Calculated properties

At the r2SCAN level, KIrBeH$_6$ (P312) shows an electron band mass of 0.86 mₑ.

According to r2SCAN, CaAc$_2$H$_8$ (Immm) has an electron band mass of 0.70 mₑ.

According to r2SCAN+rVV10, FrEuBr$_3$ (Cmcm) has an electron band mass of 0.68 mₑ.

At the r2SCAN+rVV10 level, C6H6CrN4S2 (P212121) shows an electron band mass of 1.90 mₑ.

At the r2SCAN level, Fr$_4$Ca$_3$H$_{10}$ (I4/mmm) shows an electron band mass of 0.62 mₑ.

According to r2SCAN+U, GaAlCrF$_6$ (C2) has an electron band mass of 16.00 mₑ.

At the r2SCAN level, BaCaGeO$_4$ (P2$_1$/m) shows an electron band mass of 0.48 mₑ.

At the r2SCAN level, BaSn2O3 (C2) shows an electron band mass of 0.98 mₑ.